DFT results

[PBEsol] Cs4V2S5 in Cm, monoclinic, -2.4% (010) biaxial strain, out-of-plane dimension fixed: maximum local spin moment = 1.406 Bohr magnetons, strain energy Es = 3.101 meV per atom, average in-plane stress (tensile positive) = -0.593 GPa